[r2SCAN] Pt2Co [Immm]: site moments (Co) = 2.21 μB, site moments (Pt) = 0.36 μB
[r²SCAN+rVV10] RhTa2Se6 [C2/m]: computed band gap with spin-orbit coupling = 0.00 eV
[r²SCAN+U+rVV10] AuFe2RbCl8 [P-1]: net magnetic moment = 0.00 μB per atom
[r2SCAN] ordered Ba1.5Sr1.5Mg [Immm]: elastic constant (C11) = 23.0 GPa, elastic constant (C12) = 5.0 GPa, elastic constant (C13) = 9.2 GPa, elastic constant (C22) = 23.2 GPa, elastic constant (C23) = 9.9 GPa, elastic constant (C33) = 19.2 GPa